r2SCAN predicts that LaRh₂AsP in P4/nmm, no. 129 (remark: metallic, and in good metals electrons carry most of the heat) has a Pugh's ductility index (B/G) of 2.17, a longitudinal wave velocity of 5.38 km/s, a shear sound velocity of 2.87 km/s, an average sound speed v_avg of 3.21 km/s, a Debye temperature of 366 K and a minimum lattice thermal conductivity of 0.91 W/(m·K).